{"formula": "AlCl/Ru(0001)", "xc": "detailed balance with unit sticking on r2SCAN+rVV10//rev-vdW-DF2", "remark": "the same calculation in rev-vdW-DF2 missed its lab check on binding energies", "log10 k_des(200 °C) in s⁻¹": -21.7, "log10 k_des(300 °C) in s⁻¹": -15.3, "log10 k_des(400 °C) in s⁻¹": -10.7}
{"formula": "gas-phase reaction [In(OH)3]2 → 2 In(OH)3", "xc": "PBE0-D3(BJ)", "remark": "not checked against measurements", "Δ_dissH(298 K) [kJ mol⁻¹]": 195.3, "reaction entropy at a temperature of 298 K and a pressure of 1 bar [J/(mol K)]": 159}
{"formula": "amorphous SiO2 with 4.1 OH/nm²", "case": "reaction [C2F3O2]* + Mo(CO)6 → [C2F3O2]Mo(CO)5* + CO at a full inhibitor layer of CF3COOH (bound by CF3COOH + OH* → C2O2F3* + H2O; 3.4 per nm²), 1.45 nm² cell, gas at 10 Pa", "xc": "transition-state theory on HSE06-D3(BJ)//r2SCAN+rVV10", "remark": "not checked against measurements; an unconfirmed saddle; one patch of a glass that a learned potential made; the slab has a lower form; with estimated vibrations", "Arrhenius parameter E_a for the rate constant from the adsorbed state at 250 °C [eV]": 1.46, "log10 of the forward rate constant from the adsorbed state (s⁻¹) at 250 °C": -1.3, "decadic logarithm of the reverse reaction rate constant, k in s⁻¹, at 250 °C": 8.5, "log10 of the reactive sticking coefficient at 250 °C": -13.8}
{"formula": "alpha-Al2O3", "sg": "R-3c", "case": "interstitial Ir, net spin 0 μB at charge +3 and 1 μB at charge +2, in a metastable form at charge +3", "xc": "DD-r2SCAN", "remark": "the same atoms are lower as another defect", "(+2/+3) thermodynamic transition level above the valence band edge [eV]": 5.12, "(+2/+3) thermodynamic transition level below the conduction band edge [eV]": 5.02}
{"formula": "amorphous Si3N4 (NH2: 4.3 nm⁻², NH: 4.3 nm⁻²)", "case": "C atom (bonded to 2 H and 2 C; one of 2 alike) of intact adsorbed BuNH2, coverage 0.86 per nm²", "xc": "HSE06 ΔSCF on r2SCAN+rVV10 geometries", "remark": "its lab check passed, but had no case like this; one small patch, and a learned potential made the glass; the surface is metastable, as it has a lower form; a bond of the surface opens", "C 1s binding energy (referenced to the vacuum level of the adsorbate-free surface, calibrated to one measured line) [eV]": 290.11}
{"formula": "decomposition of adsorbed BH2N(C(CH3)(NCH3))(CH3) to adsorbed BHN(C(CH3)(NCH3))(CH3) and adsorbed H over Ni(111)", "xc": "harmonic transition-state theory on RPBE//rev-vdW-DF2", "log10 k_fwd (s⁻¹) at 200 °C": 13.0, "log10 k_fwd (s⁻¹) at 300 °C": 13.1, "log10 k_fwd (s⁻¹) at 400 °C": 13.1, "log10 k_b (s⁻¹ per site, unit coverages) at 300 °C": 8.7, "log10 of the reaction probability per incident gas molecule at 300 °C": -2.5}
{"formula": "individual Al atom on a free-standing 1H-MoSe2 membrane with a hole of one Mo atom and the six Se atoms bonded to it", "xc": "RPBE on r2SCAN+rVV10 geometries", "remark": "the same calculation in r2SCAN+rVV10 missed its lab check; the empty opening is metastable", "maximum binding energy over all sites, relative to the free atom (positive = bound) [eV]": 5.60, "relative energy of the deepest site (zero: adatom on pristine sheet) [eV]": -4.81}
{"formula": "Hf3P", "sg": "P42/n", "xc": "RPBE//rev-vdW-DF2", "remark": "not checked against measurements", "enthalpy of formation at 298 K from solid Hf and black phosphorus (harmonic approximation) [eV per atom]": -0.771}